Computed values

With DFT (r2SCAN), we obtain for HfMo₅ (space group Cmmm, #65) an interband ε_2 at 3 eV of 22 and an interband ε_2 at 5 eV of 16.
With DFT (r2SCAN), we obtain for LaPt₂SnSi (space group P4/nmm, #129) an interband ε_2 at 0.5 eV of 41, an interband ε_2 at 0.75 eV of 30, an interband ε_2 at 1 eV of 24, an interband ε_2 at 1.25 eV of 20, an interband ε_2 at 1.5 eV of 15 and an interband ε_2 at 2 eV of 19.
With DFT (r2SCAN), we obtain for Sc₃Cu₂Zn₉ (space group Immm, #71) an interband ε_2 at 0.5 eV of 91, an interband ε_2 at 0.75 eV of 51, an interband ε_2 at 1 eV of 38, an interband ε_2 at 1.25 eV of 36, an interband ε_2 at 1.5 eV of 23 and an interband ε_2 at 2 eV of 11.
With DFT (r2SCAN), we obtain for La₂MgPt₃P₄ (space group P4̄m2, #115) an interband ε_2 at 0.5 eV of 56, an interband ε_2 at 0.75 eV of 32, an interband ε_2 at 1 eV of 20, an interband ε_2 at 1.25 eV of 18, an interband ε_2 at 1.5 eV of 16 and an interband ε_2 at 2 eV of 14.
Calculations on BaCu3Ga (space group Imma) with DFT (r2SCAN) yield an interband ε_2 at 0.5 eV of 82, an interband ε_2 at 0.75 eV of 52, an interband ε_2 at 1 eV of 38, an interband ε_2 at 1.25 eV of 29, an interband ε_2 at 1.5 eV of 22 and an interband ε_2 at 2 eV of 13.
Calculations on Zr₆Sb₂N (space group C2/m, #12) with DFT (r2SCAN) yield an interband ε_2 at 3 eV of 12 and an interband ε_2 at 5 eV of 8.7.
With r2SCAN+rVV10, we obtain for Sr₂GaBiSb (space group Pmmn, #59) an interband ε_2 at 0.5 eV of 4.6, an interband ε_2 at 0.75 eV of 3.1, an interband ε_2 at 1 eV of 1.7, an interband ε_2 at 1.25 eV of 2.5, an interband ε_2 at 1.5 eV of 9.4 and an interband ε_2 at 2 eV of 11.
Calculations on Y₂Au₄ZnGa₃ (space group P4̄m2, #115) with DFT (r2SCAN) yield an interband ε_2 at 0.5 eV of 76, an interband ε_2 at 0.75 eV of 45, an interband ε_2 at 1 eV of 29, an interband ε_2 at 1.25 eV of 16, an interband ε_2 at 1.5 eV of 19 and an interband ε_2 at 2 eV of 9.5.
Calculations on ZrCo₄Sn (space group F4̄3m, #216) with DFT (r2SCAN) yield an interband ε_2 at 3 eV of 17 and an interband ε_2 at 5 eV of 9.2.
Calculations on NbCuGa (space group P21/m) with DFT (r2SCAN) yield an interband ε_2 at 3 eV of 20 and an interband ε_2 at 5 eV of 9.9.
With DFT (r2SCAN), we obtain for YNb₂N₄ (space group Cmcm, #63) an interband ε_2 at 3 eV of 8.4 and an interband ε_2 at 5 eV of 7.9.
Calculations on TiZn₂Al (space group P4/mmm, #123) with DFT (r2SCAN) yield an interband ε_2 at 0.5 eV of 23, an interband ε_2 at 0.75 eV of 23, an interband ε_2 at 1 eV of 23, an interband ε_2 at 1.25 eV of 18, an interband ε_2 at 1.5 eV of 18 and an interband ε_2 at 2 eV of 17.